Simulation summary

1. Ca4Pd2Au [R-3m, no. 166], (10-11) face, 12.7 Å film: r²SCAN+SOC work function 2.72 eV
2. Zr3Ni [Cmcm, no. 63], (110) face, 12.3 Å film: r²SCAN work function 3.42 eV
3. Co2Pt2Ni3 [C2/m], (100) surface, 4.0 Å film: HSE12s work function 4.10 eV
4. PtCu2, (001)-oriented film, about 11 Å thick, with Ag for the outermost Cu: HSEsol work function 5.19 eV
5. LaIrAl, (010)-oriented film, about 8 Å thick (on the ordered crystal's own axes), with Sb for the outermost Al: MS0 work function 3.37 eV
6. BaMn2Bi2 [I4/mmm, no. 139], (100) face, 6.8 Å film: PBEsol (remark: not the ground state) work function 3.28 eV
7. LaAu2ZnGa2 [P-3m1, no. 164], (11-20) face, 6.6 Å film: r²SCAN work function 3.99 eV
8. RhPd4 [R-3m], (10-11) surface, 9.4 Å film: HSE06 work function 4.98 eV